Calculated properties

MgPb2Se3 in P-3m1, I substituting for Se (next to 6 Pb), 1 in 12 by hybrid DFT (HSE06) => computed widest gap near the Fermi level 0.642 eV, computed gap between filled and empty levels 0.000 eV
InGa5Al2N8 in P-42m by r²SCAN+rVV10 => computed widest gap near the Fermi level 2.275 eV, computed gap between filled and empty levels 2.275 eV
sodium hexachlorozirconate in R-3, 2D slab, 1-layer slab by r²SCAN+D3(BJ) => hole mass (harmonic mean over directions) 5.913 m_e
Co3Ag3Cu(11-20) in R3m, d_slab = 6.7 Å by DFT (PBEsol) => density of states within about 0.2 eV of the Fermi level 0.784 states/eV per atom, spin polarisation near the Fermi level -61.15 %, largest spin moment on one atom 1.868 μB
LaCuO3(010) in Pbcm, d_slab = 19.0 Å by r²SCAN+D3(BJ) => surface energy 1.23 J/m²
Pt2CuZn in I4/mmm, (100) surface, 9.9 Å film by DFT (r2SCAN) => computed band gap 0.00 eV
MgHgPb2P4 in I-4 by hybrid DFT (HSE06) => energy of formation 0.00 eV per atom
Ti5TaCo4 in P4/mmm by MACE-MPA-0 (machine-learned potential) => elastic constant C44 57.48 GPa, Poisson's ratio (Hill average) 0.387, longitudinal speed of sound in a polycrystal 5.247 km/s, transverse speed of sound in a polycrystal 2.253 km/s, elastic Debye temperature 314.0 K
CaLa2HfO6 in R3, hafnium-site vanadium, 1 in every 4 substituted by DFT (r2SCAN) => net spin moment of the cell 1 μB, largest spin moment on one atom 0.832 μB
BaZn2GeSi in I4mm, neutral missing germanium atom (V_Ge), simulation box of 25 atoms by r²SCAN+SOC => density of states within about 0.4 eV of the Fermi level 0.232 states/eV per atom
In6P5As in P-4m2, phosphorus-site sulfur (S_P) (site 2 of 3), 1 in every 10 substituted by DFT (r2SCAN) => computed widest gap near the Fermi level 0.601 eV, computed gap between filled and empty levels 0.000 eV
RuAl2 in I4/mmm by PBEsol+DMFT => largest lasting moment of a d shell in the paramagnet 0.054 μB, largest instantaneous moment of a d shell 1.383 μB, mass enhancement of the quasiparticles 1.094
Ba5Bi2O2 in C2/m by r²SCAN+D3(BJ)-ATM => volume 34.5 Å³ per atom
Y4RuCu3(110) in P4/mmm, d_slab = 4.8 Å by hybrid DFT (HSE06) => computed band gap 0.00 eV
Ag4CuZn5(110) in P4/mmm, d_slab = 6.3 Å by DFT (PBEsol) => surface energy 1.18 J/m²
Zr2Ni4ZnAl in P-3m1, (10-10) surface, 14.1 Å film by hybrid DFT (HSE06) => computed band gap 0.00 eV
CsCuSe4 in P212121, neutral missing selenium atom (V_Se) (next to 2 Cu and 1 Se), simulation box of 48 atoms by HSEsol => computed widest gap near the Fermi level 1.626 eV, computed gap between filled and empty levels 1.626 eV
SnAu2F8 in P-1 by rVV10 => lowest optical phonon at the zone centre (negative if imaginary) 59.73 cm⁻¹
MgAg2In in Fm-3m, silver-site cadmium (Cd_Ag), 1 in every 16 substituted by DFT (PBEsol) (remark: doubtful) => density of states within about 0.4 eV of the Fermi level 0.254 states/eV per atom
KEuPdO3 in C2/m, (100) surface, 18.9 Å film by hybrid DFT (HSE06) => ionization potential 3.90 eV
Zr5In(100) in Cmmm, d_slab = 8.8 Å by hybrid DFT (HSE06) => density of states within about 0.2 eV of the Fermi level 0.989 states/eV per atom
Sc2Ir6B(111) in Fm-3m, d_slab = 9.2 Å by hybrid DFT (HSE06) => computed band gap 0.00 eV
CoPt2Cu(110) in P4/mmm, d_slab = 7.6 Å by HLE17 => density of states within about 0.2 eV of the Fermi level 0.549 states/eV per atom, spin polarisation near the Fermi level -33.81 %, largest spin moment on one atom 2.168 μB
MgZnO2 in Pmmn by SevenNet-0 (machine-learned potential) => energy of formation -2.04 eV per atom